With r²SCAN, we obtain for interstitial Li in TiSi (Pnma) a QTAIM atomic charge q(Li) of 0.76 e, a local magnetic moment on Li of 0 μB, a relaxation volume ΔV_rel of 9.7 Å³, a nearest Li–Ti separation of 2.24 Å and a nearest Li–Si separation of 2.32 Å.
With r²SCAN, we obtain for an extra Li atom in amorphous Ir45Ta55 (relaxed from the largest voids, mean over sites) (remark: a learned potential made the glass) an electrons lost by Li at its resting site (Bader analysis) of 0.80 e, a volume assigned to lithium at rest by Bader partitioning of the charge density of 2.6 Å³, a local magnetic moment of Li in the relaxed position of 0 μB and a first-neighbour distance of the Li atom at its local energy minimum of 2.33 Å.
With r²SCAN, we obtain for an Li atom inserted into amorphous TiSi (largest interstitial voids as initial sites, relaxed, arithmetic mean over sites) (remark: a learned potential made the glass) an electrons lost by Li at its resting site (Bader analysis) of 0.81 e, a volume assigned to lithium at rest by Bader partitioning of the charge density of 2.9 Å³, a local magnetic moment of Li in the relaxed position of 0 μB and a first-neighbour distance of the Li atom at its local energy minimum of 2.30 Å.
With r²SCAN, we obtain for Li at an interstitial site (Li(i)) in columbium carbide (Fm-3m) a QTAIM atomic charge q(Li) of 0.76 e, a local magnetic moment on Li of 0 μB, a relaxation volume ΔV_rel of 8.2 Å³, a nearest Li–C separation of 1.92 Å and a nearest Li–Nb separation of 2.19 Å.
With r²SCAN, we obtain for a complex of B substituting for Be and Li substituting for Be (BBe–LiBe) in alpha-beryllium monoxide (charge 0, atom: Li with 4 O at 1.80 to 1.86 Å, part of the defect) a Li Bader charge q (ground state) of 0.82 e.
Calculations on Li migration by the vacancy mechanism in TiB2 (P6/mmm) (on Ti's site, paired with a vacancy of Ti) with r²SCAN yield a net Bader charge of the Li atom in the transition state of 0.85 e, a μ(Li) at the transition state of 0 μB, a V_rel (saddle point) of 3.2 Å³, a minimum Li-B distance at the transition state of 2.19 Å and a minimum Li-Ti distance at the transition state of 2.46 Å.
Calculations on a complex of Li substituting for Zn and a vacancy on the Se sublattice (LiZn–VSe) in sphalerite zinc monoselenide (charge -1, atom: Li with 3 Se at 2.47 Å, part of the defect) with r²SCAN (remark: the vacancy's electrons may be shared out unevenly) yield a Li Bader charge q (ground state) of 0.86 e.